DFT results

Compound, Space group, System, Method, Remark, Result
H/Si(001)-(2×1) (fully covered apart from the reacting sites), -, "band of the symmetric Ge-H stretch of GeH3 bonded to Si (one mode per cell) at the reacting site after the step Ge2H6(g) → GeH3* + GeH3* (at neighbouring atoms of two dimers in one row (bare Si and bare Ge)), 2.4 nm² cell", DFT (PBEsol), the product may have lower forms, harmonic wavenumber 2055 1/cm
gaseous NFCl2⁺, -, "doublet, cation of: dichlorofluoroamine", ωB97X-D3(BJ), -, "harmonic vibrational wavenumber (mode 1 of 6, in increasing order) 218 1/cm; harmonic vibrational wavenumber (mode 2 of 6, in increasing order) 316 1/cm; harmonic vibrational wavenumber (mode 3 of 6, in increasing order) 413 1/cm; harmonic vibrational wavenumber (mode 4 of 6, in increasing order) 612 1/cm; harmonic vibrational wavenumber (mode 5 of 6, in increasing order) 1017 1/cm; harmonic vibrational wavenumber (mode 6 of 6, in increasing order) 1160 1/cm"
hydroxyl-covered wurtzite-type ZnO(0001) with 5.6 bridged OH groups per nm², -, "band of the symmetric Si-C stretch of CH3 bonded to Si (one mode per cell) at the reacting site after the step O-H* + SiMe3(NMe2) → O-SiMe3* + HNMe2, 1.1 nm² cell", r²SCAN+rVV10, such values missed their lab check in r2SCAN+rVV10; the slab has an unscreened polarization field; the product may have lower forms, harmonic wavenumber 609 1/cm; vibrational wavenumber in the harmonic approximation with hydrogen exchanged for deuterium 539 1/cm
β-Si3N4, -, "carbon-vacancy pair (C_Si–V_N), charge +3, Cs symmetry, local vibrational mode: the highest of 2, mainly a stretch of N-C", HSE06 at r²SCAN's lattice, -, harmonic wavenumber 1320 1/cm
wurtzite AlN, #186, "hydrogen-nitrogen pair (H_i–N_i), charge 0, C1 symmetry, local vibrational mode: the 2nd highest of 4, a bend or wag of H across its bond to N", DFT (r2SCAN), -, harmonic wavenumber 1497 1/cm; harmonic vibrational frequency with the defect's ¹⁴N replaced by ¹⁵N 1495 1/cm; vibrational frequency in the harmonic approximation with an N at 1.46 Å from the defect's N labeled as ¹⁵N rather than ¹⁴N 1495 1/cm
HfZrO4 (hafnium zirconium oxide), #7, "hydrogen-hydrogen pair (H_i–H_i), polar orthorhombic phase, Hf and Zr in alternate (001) planes, charge 0, C1 symmetry, local vibrational mode: the 2nd highest of 4, a rattling of H2 mixed with its rotation, which is far from harmonic", HSE06 at r²SCAN's lattice, -, harmonic wavenumber 1175 1/cm
α-cristobalite SiO2(101) surface with 4.9 single silanol groups per nm², -, "band of the Si-O stretch of OH bonded to Si (mixed with the motion of the slab's own bonds; one mode per cell) at the reacting site after the step O-HfCl3* + H2S → O-HfCl2(SH)* + HCl (earlier: HfCl4 binds at O-H and loses Cl as HCl), 1.6 nm² cell", r²SCAN+rVV10, such values missed their lab check in r2SCAN+rVV10; the product may have lower forms, harmonic wavenumber 950 1/cm; vibrational wavenumber in the harmonic approximation with hydrogen exchanged for deuterium 956 1/cm
zinc blende SiGe, -, "interstitial carbon atom (C_i), an ordered alloy, charge 0, C2v symmetry, local vibrational mode: the highest of 3", HSE06 at r²SCAN's lattice, -, "ω_harm (64-site cell, 1 k-point) 1005 1/cm"
hydroxylated (1-102) face of α-Al2O3 with 4.1 singly coordinated and 4.1 multiply coordinated OH groups per nm², -, "band of the bend of OH bonded to Al (5 modes per cell), 1.2 nm² cell", r²SCAN+rVV10, such values missed their lab check in r2SCAN+rVV10, harmonic band position averaged over modes with intensities as weights 758 1/cm; vibrational wavenumber in the harmonic approximation with hydrogen exchanged for deuterium 587 1/cm
sphalerite ZnTe, -, "nitrogen-hydrogen pair (N_Te–H_i), charge 0, C3v symmetry, local vibrational mode: the 3rd highest of 5, 2-fold degenerate", RPBE at r²SCAN's lattice, -, "ω_harm (64-site cell, 1 k-point) 474 1/cm"
(OH + H)/Ge(100)-(2×1) with one pair on every dimer and all pairs oriented alike along the row, -, "band of the rock of CH3 bonded to N (the 3rd highest in wavenumber of 3 such; 6 modes per cell) at the reacting site after the step O-H* + Hf(NMe2)4 → O-Hf(NMe2)3* + HNMe2, 1.3 nm² cell", rev-vdW-DF2, the product may have lower forms, harmonic band position averaged over modes with intensities as weights 1047 1/cm
gaseous ScOF, -, name: fluorooxoscandium, ωB97X-D3(BJ), -, "harmonic vibrational wavenumber (mode 1 of 3, in increasing order) 187 1/cm; harmonic vibrational wavenumber (mode 2 of 3, in increasing order) 622 1/cm; harmonic vibrational wavenumber (mode 3 of 3, in increasing order) 1003 1/cm"
gaseous IrO3⁺, -, "singlet, cation of: iridium trioxide", ωB97X-D3(BJ), -, "harmonic vibrational wavenumber (mode 1 of 6, in increasing order) 179 1/cm; harmonic vibrational wavenumber (mode 2 of 6, in increasing order) 312 1/cm; harmonic vibrational wavenumber (mode 3 of 6, in increasing order) 314 1/cm; harmonic vibrational wavenumber (mode 4 of 6, in increasing order) 1058 1/cm; harmonic vibrational wavenumber (mode 5 of 6, in increasing order) 1058 1/cm; harmonic vibrational wavenumber (mode 6 of 6, in increasing order) 1113 1/cm"
bare Ru(0001), -, "loss peak (mostly the antisymmetric C-H stretch of CH3 bonded to C) in the infrared difference spectrum (after less before, reacting groups only, field normal to the surface, 20 cm-1 line width) of the step Et* + H* → C2H6 (earlier: C2H6 dissociates at a bond to H), 1.0 nm² cell", r²SCAN+rVV10, such values missed their lab check in r2SCAN+rVV10; the product may have lower forms, harmonic wavenumber 3074 1/cm
gaseous PbH2⁺, -, "doublet, in loosely held pieces, cation of: lead dihydride", ωB97X-D3(BJ), -, "harmonic vibrational wavenumber (mode 1 of 3, in increasing order) 437 1/cm; harmonic vibrational wavenumber (mode 2 of 3, in increasing order) 684 1/cm; harmonic vibrational wavenumber (mode 3 of 3, in increasing order) 4147 1/cm"
bixbyite In2O3, Ia-3, "C on O's site next to Mo on In's site, charge +3, C1 symmetry, local vibrational mode: the highest of 2, an asymmetric O-C-Mo stretch", RPBE at r²SCAN's lattice, "its lab check passed, but had no case like this", harmonic wavenumber 1242 1/cm
monoclinic Ga2O3, -, "interstitial carbon atom (C_i), charge +4, Cs symmetry, local vibrational mode: the 2nd highest of 4 found about its light atoms", RPBE at r²SCAN's lattice, "its lab check passed, but had no case like this; further local modes may be missing", harmonic wavenumber 1270 1/cm
wurtzite GaN, #186, "aluminum-fluorine pair (Al_Ga–F_i), charge +1, Cs symmetry, local vibrational mode: the 2nd highest of 7", HSE06 at r²SCAN's lattice, may lie within the host's longitudinal optical band, harmonic wavenumber 775 1/cm
Si2N2O, #36, "hydrogen-hydrogen pair (H_i–H_i), charge 0, Cs symmetry, local vibrational mode: the only one, mainly a stretch of H-H", DFT (r2SCAN), -, harmonic wavenumber 4486 1/cm; harmonic LVM frequency ω after D substitution of both H atoms in the defect 3173 1/cm
OH-terminated monoclinic ZrO2(-111) (4.5 bridging OH nm⁻²), -, "band of the bend of OH bonded to two Zr (the lower in wavenumber of 2 such; 2 modes per cell) at the reacting site after the step O-H* + HfCl4 → O-HfCl3* + HCl, 1.3 nm² cell", DFT (PBEsol), such values missed their lab check in r2SCAN+rVV10; the product may have lower forms, harmonic band position averaged over modes with intensities as weights 713 1/cm
gaseous GaI3⁺, -, "doublet, cation of: gallium triiodide", ωB97X-D3(BJ), -, "harmonic vibrational wavenumber (mode 1 of 6, in increasing order) 52 1/cm; harmonic vibrational wavenumber (mode 2 of 6, in increasing order) 78 1/cm; harmonic vibrational wavenumber (mode 3 of 6, in increasing order) 94 1/cm; harmonic vibrational wavenumber (mode 4 of 6, in increasing order) 179 1/cm; harmonic vibrational wavenumber (mode 5 of 6, in increasing order) 205 1/cm; harmonic vibrational wavenumber (mode 6 of 6, in increasing order) 373 1/cm"
clean AlAs(110), -, "band of the skeletal bend at C bonded to As and three C (mixed with the C-C stretch of CH3 bonded to C; rock of CH3 bonded to C; the highest in wavenumber of 3 such; 2 modes per cell) at the reacting site after the step AsH2C(CH3)3(g) → AsHC(CH3)3* + H* (at two bonded surface atoms (bare Al and bare As)), 1.4 nm² cell", r²SCAN+rVV10, the product may have lower forms, harmonic band position averaged over modes with intensities as weights 1231 1/cm
4H-SiC, P63mc, "interstitial H next to interstitial H, 4H polytype, charge 0, C3v symmetry, local vibrational mode: the 2nd highest of 3, mainly a rattling of the whole H2 molecule, 2-fold degenerate", RPBE at r²SCAN's lattice, -, harmonic wavenumber 1297 1/cm